Calculated properties

Crystal  System  Functional  Remark  Result
the aqueous cleavage of the Si-O bond of Si(CH3)3-OSi(OH)3 (a cluster model of a silylated oxide or low-k film) by water (helped by ethylenediamine)  3 further explicit waters, etchant at 1 mol/L, associative path  ωB97M-V/C-PCM//B3LYP-D4  this method missed its lab check  largest free energy barrier at 25 °C measured from the reactants or any preceding minimum 97.9 kJ mol⁻¹; log10(k$_{Eyring}$/s⁻¹) per bond at 25 °C with 1 mol/L etchant -4.4
aqueous-phase scission of the germanium–oxygen bond in GeF$_3$-OGe(OH)$_3$ (a molecular model for GeO$_2$) by HF  extra explicit waters: 3, etchant: 1 M, mechanism: associative, path: alternative to the lowest found  r²SCAN-D4/SMD//B3LYP-D4  this method missed its lab check; rough, as a constrained structure stands in for a saddle  largest free energy barrier at 25 °C measured from the reactants or any preceding minimum 30.5 kJ mol⁻¹
aqueous-phase scission of the scandium–oxygen bond in Sc(OH)F(H$_2$O)-OSc(OH)$_2$(H$_2$O) (a molecular model for Sc$_2$O$_3$) by H$_3$PO$_4$  3 additional explicit water molecules, 1 M etchant, pathway in which the metal first binds the incoming group  LC-ωPBE-D3(BJ)/SMD//B3LYP-D4  this method missed its lab check; rough, as its top isn't a saddle; the metal has fewer neighbors than in many solids, so may react far more easily than its film; the metal may hold too few waters; ωB97M-V's barriers on metals are below measured ones; forms with a further bridge, which can be much lower, were left out  largest free energy barrier at 25 °C measured from the reactants or any preceding minimum 26.7 kJ mol⁻¹; log10(k$_{Eyring}$/s⁻¹) per bond at 25 °C with 1 mol/L etchant 8.1
the aqueous cleavage of the Si-O bond of SiF3-OSi(OH)3 (a cluster model of SiO2) by H3PO4 with H3O⁺  3 further explicit waters, etchant at 1 mol/L, its parts already together, associative path  PBE0-D3(BJ)/SMD//B3LYP-D4  this method missed its lab check  largest free energy barrier at 25 °C measured from the reactants or any preceding minimum 53.0 kJ mol⁻¹; log10 k (Eyring, per bond, k in s⁻¹, 25 °C, 1 M preassociated etchant) 3.5
aqueous oxidation of the Si-Si bond of SiH3-SiH3 (a cluster model of silicon) by peracetic acid  one-step oxidation, [etchant] = 1 M, 3 extra explicit H2O  PBE0-D3(BJ)/SMD//B3LYP-D4  this method missed its lab check  largest free energy barrier at 25 °C measured from the reactants or any preceding minimum 103.9 kJ mol⁻¹; log10(k$_{Eyring}$/s⁻¹) per bond at 25 °C with 1 mol/L etchant -5.4
aqueous cleavage of the Si-O bond of Si(OH)2-O in the ring Si(OH)2O(SiH2O)3 (a cluster model of SiO2) by water (helped by H3PO4)  1 M etchant, 3 more waters treated explicitly, associative channel  ωB97M-V/SMD//B3LYP-D4  this method missed its lab check  largest free energy barrier at 25 °C measured from the reactants or any preceding minimum 93.9 kJ mol⁻¹; log10(k$_{Eyring}$/s⁻¹) per bond at 25 °C with 1 mol/L etchant -3.7; log_10 of the second-order transition-state theory rate constant per bond in M⁻¹ s⁻¹ (25 °C, dilute limit) -3.7
the aqueous cleavage of the Sn-O bond of Sn(CH3)(OH)2-OSn(OH)2CH3 (a cluster model of a tin-oxo resist) by H3PO4  3 further explicit waters, etchant at 1 mol/L, a path on which the metal first binds the new group  ωB97M-V/SMD//B3LYP-D4  this method missed its lab check; the metal has fewer neighbors than in many solids, so may react far more easily than its film; the metal may hold too few waters; ωB97M-V's barriers on metals are below measured ones; forms with a further bridge, which can be much lower, were left out  free energy of activation ΔG$_{act}$ (25 °C, max. rise from reactants or any prior minimum, even off-path) 26.6 kJ mol⁻¹; log10(k$_{Eyring}$/s⁻¹) per bond at 25 °C with 1 mol/L etchant 8.1
the aqueous cleavage of the Si-Br bond of SiH3-Br by acid hydrolysis with H3O⁺  3 further explicit waters, etchant at 1 mol/L, associative path  ωB97M-V/SMD//B3LYP-D4  this method missed its lab check; rough, as its top isn't a saddle; probably too high, as the hydronium must stay beside the bond  largest free energy barrier at 25 °C measured from the reactants or any preceding minimum 54.4 kJ mol⁻¹; log10(k$_{Eyring}$/s⁻¹) per bond at 25 °C with 1 mol/L etchant 3.3; log_10 of the second-order transition-state theory rate constant per bond in M⁻¹ s⁻¹ (25 °C, dilute limit) 3.3
aqueous cleavage of the B-O bond of B(OH)2-OSi(OH)3 (a cluster model of borosilicate glass) by HF with HCl  1 M pre-complexed etchant, +3 explicit H2O, associative route  LC-ωPBE-D3(BJ)/SMD//B3LYP-D4  this method missed its lab check  largest free energy barrier at 25 °C measured from the reactants or any preceding minimum 38.9 kJ mol⁻¹; log10 k (Eyring, per bond, k in s⁻¹, 25 °C, 1 M preassociated etchant) 6.0
reaction in which water breaks the Si-H bond of aqueous Si(OH)$_2$F-H  associative reaction in pure water with 3 more waters included explicitly  PBE0-D3(BJ)/SMD//B3LYP-D4  this method missed its lab check  largest free energy barrier at 25 °C measured from the reactants or any preceding minimum 75.7 kJ mol⁻¹; log₁₀(k$_{TST}$/s⁻¹) per bond (pure H₂O, 25 °C) -0.5
breaking of the Si-N bond by NH$_2$O⁻(aq) in SiN_x modeled as the cluster SiF$_3$-NHSiH$_3$  1 M etchant, 3 more waters treated explicitly, associative channel  LC-ωPBE-D3(BJ)/SMD//B3LYP-D4  this method missed its lab check; ωB97M-V's Si-N barriers are far below those from measured etch rates  largest free energy barrier at 25 °C measured from the reactants or any preceding minimum 40.5 kJ mol⁻¹; log10(k$_{Eyring}$/s⁻¹) per bond at 25 °C with 1 mol/L etchant 5.7
aqueous cleavage of the Si-N bond of Si(NH2)3-NH2 (a cluster model of silicon nitride) by water (helped by acetic acid)  extra explicit waters: 3, etchant: 1 M, mechanism: associative, path: alternative to the lowest found  PBE0-D3(BJ)/SMD//B3LYP-D4  this method missed its lab check; ωB97M-V's Si-N barriers are far below those from measured etch rates  largest free energy barrier at 25 °C measured from the reactants or any preceding minimum 38.6 kJ mol⁻¹
the aqueous cleavage of the Si-N bond of Si(OH)3-NHSi(CH3)3 (a cluster model of SiCN) by F⁻  3 further explicit waters, etchant at 1 mol/L, an alternative to the lowest path found, associative path  PBE0-D3(BJ)/SMD//B3LYP-D4  this method missed its lab check; ωB97M-V's Si-N barriers are far below those from measured etch rates  largest free energy barrier at 25 °C measured from the reactants or any preceding minimum 81.1 kJ mol⁻¹
H$_3$PO$_4$-mediated hydrolytic cleavage of the Si–Si bond of the silicon model cluster Si(SiH$_3$)$_2$(OH)-SiH$_3$ in water  extra explicit H2O: 3, etchant: 1 mol/L, pathway: direct, no adduct  ωB97M-V/SMD//B3LYP-D4  this method missed its lab check  largest free energy barrier at 25 °C measured from the reactants or any preceding minimum 124.7 kJ mol⁻¹; log10(k$_{Eyring}$/s⁻¹) per bond at 25 °C with 1 mol/L etchant -9.0; log_10 of the second-order transition-state theory rate constant per bond in M⁻¹ s⁻¹ (25 °C, dilute limit) -9.0
aqueous cleavage of the Si-C bond of Si(OH)3-C2H5 (a cluster model of a low-k film, as made or after a plasma) by HF  3 further explicit waters, etchant at 1 mol/L, an alternative to the lowest path found, dissociative path  ωB97M-V/SMD//B3LYP-D4  this method missed its lab check; a structure keeps a stray imaginary mode  largest free energy barrier at 25 °C measured from the reactants or any preceding minimum 172.1 kJ mol⁻¹
Si-O bond breaking (Ti silicate cluster: Si(OH)$_3$-OTi(OH)$_3$, etching species: OH⁻, solvent: water)  1 M etchant, 3 more waters treated explicitly, associative channel  LC-ωPBE-D3(BJ)/SMD//B3LYP-D4  this method missed its lab check; the metal has fewer neighbors than in many solids, so may react far more easily than its film; the metal may hold too few waters; forms with a further bridge, which can be much lower, were left out  largest free energy barrier at 25 °C measured from the reactants or any preceding minimum 77.6 kJ mol⁻¹; log10(k$_{Eyring}$/s⁻¹) per bond at 25 °C with 1 mol/L etchant -0.8